Calculated properties

2H-aluminum nitride, complex formed by a Hf dopant on an Al site and an O dopant on a N site, charge +1, spin 1/2, about C1 symmetry, nucleus: Al with 3 N at 1.89 to 1.90 Å and 1 O at 2.02 Å, 2.97 Å from the atom with the most spin by HSE06 (remark: the isotropic part lacks core polarization) → isotropic ²⁷Al hyperfine coupling a 85.0 MHz, axial ²⁷Al hyperfine coupling b (A∥ = a + 2b) 14.0 MHz
corundum (alumina), complex formed by a Ca dopant on an Al site and a N dopant on an O site, charge -1, spin 1/2, about C1 symmetry, nucleus: Al with 5 O at 1.87 to 1.99 Å and 1 N at 1.90 Å, 1.9 Å from the atom with the most spin by r2SCAN on HSE06 geometries (remark: the isotropic part lacks core polarization) → isotropic ²⁷Al hyperfine coupling a -31.8 MHz, axial ²⁷Al hyperfine coupling b (A∥ = a + 2b) 0.97 MHz